Computed values

non-crystalline SiO2 with 4.1 surface OH groups per square nanometer, reaction Ru(tmm)(CO)3 → Ru(tmm)(CO)2* + CO (Ru(tmm)(CO)3 = tricarbonyl(trimethylenemethane)ruthenium) at a full inhibitor layer of benzotriazole (bound by benzotriazole + OH* → C6H4N3* + H2O; 2.1 per nm²), A = 1.45 nm², P = 10 Pa
functional: transition-state theory on ωB97M-V//r²SCAN+rVV10
remark: not checked against measurements; an unconfirmed saddle; one patch of a glass that a learned potential made; the slab has a lower form; with estimated vibrations
log10(r_net / s⁻¹) per site at 150 °C, competing reactions neglected: -15.9
log10(r_net / s⁻¹) per site at 250 °C, competing reactions neglected: -13.2
log10(r_net / s⁻¹) per site at 350 °C, competing reactions neglected: -11.4